Computed values

- 5-atom Sn cluster on Si(100)-(2×1):H with one H on each dimer atom, most stable cluster geometry obtained, surface reaction not included: PBEsol (remark: the same calculation in r2SCAN+rVV10 missed its lab check; the intact adatom is only metastable; rests on an intact structure that is metastable against reacting with the surface) island binding energy per atom with respect to well-separated adatoms (> 0 if bound) 1.17 eV, binding energy of one atom to the rest of the adsorbed cluster, relative to an isolated adatom (positive if bound) 1.70 eV